Computed values

Crystal & System & Functional & Remark & Ni-O bond distance to the departing ligand in the reactant complex [Å] & Σ(Wiberg-Mayer bond orders) to the leaving ligand & Bader charge of the leaving ligand in the reactant [e] & Electronic dissociation energy with fragments kept at their geometries in the reactant [kJ mol⁻¹] \\
\hline
gas-phase reaction Ni(acac)2 → Ni(acac) + acac & acac: acetylacetonato & PBE0-D3(BJ) & a ground state's spin is unsure & 1.856 & 0.74 & -0.59 & 451 \\